Calculated properties

We ran rev-vdW-DF2//r²SCAN+rVV10 on the reaction InMe3 → InMe2* + Me* (InMe3 = trimethylindium) at a full inhibitor layer of butanethiol (bound by BuSH → C4H9S* + ½ H2; 5.6 per nm²), less one molecule per cell, on clean (100) surface of TiN (1.78 nm² supercell) (remark: not checked against measurements; from a constrained structure, not a true saddle; the inhibitors move aside, over an unknown barrier; the reference layer relaxed to a lower form; the top may be a constrained point on the way into the layer) and found that its transition-state energy relative to the separated reactants is 0.72 eV and its transition-state energy difference between the inhibited and uninhibited surfaces (inhibited − uninhibited, each at its best site) is 1.22 eV.
When the reaction Ru(tmm)(CO)3 → C7H5O3Ru* + H* (by C-H scission; Ru(tmm)(CO)3 = tricarbonyl(trimethylenemethane)ruthenium) at a full inhibitor layer of imidazole (bound by imidazole → C3H3N2* + ½ H2; 4.4 per nm²), less one molecule per cell, on bare (0001) face of ruthenium (1.57 nm² supercell) is calculated with optB88-vdW//r²SCAN+rVV10 (remark: not checked against measurements; the top may be a constrained point on the way into the layer), the transition-state energy relative to the separated reactants is 0.01 eV, the E_TS − E_IS, with the adsorbed state as initial state (IS) is 0.89 eV and the transition-state energy difference between the inhibited and uninhibited surfaces (inhibited − uninhibited, each at its best site) is 2.73 eV.